crystal & space group & system & functional & result \\
\hline
W3Ag & Pm-3m & (111) surface, 9.2 Å film & WC & mean density of states in a window of roughly ±0.2 eV centred on E$_F$ 0.935 states/eV per atom \\
NiW intermetallic & - & slab cut parallel to the (110) plane, ca. 9 Å thick, outermost tungsten exchanged for platinum & DFT-LDA & mean density of states in a window of roughly ±0.2 eV centred on E$_F$ 0.986 states/eV per atom \\
(11$\bar{2}$0)-oriented Ga$_2$AlPAs$_2$ surface & P3m1, no. 156 & 6.0 Å thin film & DFT (PBEsol) & valence band maximum below the vacuum level 5.28 eV \\
orthorhombic zinc silicon nitride & - & - & DFT (PBEsol) & enthalpy of formation -0.90 eV per atom \\
(1 1 0)-oriented pyrite-type zinc diselenide surface & - & 9.0 Å thin film & DFT (PBE) & calculated E$_g$ 0.86 eV \\
Ba$_4$Zr$_2$HfTiO$_{12}$ & I4mm, no. 107 & - & DFT (PBEsol) & enthalpy of formation -3.40 eV per atom \\
cesium platinum hydride Cs$_2$PtH$_6$ & Fm$\bar{3}$m, no. 225 & (1 1 0) facet, 9.4 Å thin film & DFT (PBEsol) & valence band maximum below the vacuum level 5.16 eV \\
titanium vanadium silicide Ti$_3$V$_2$Si$_3$ & P6$_3$/mcm, no. 193 & - & DFT (PBE) & enthalpy of formation -0.75 eV per atom \\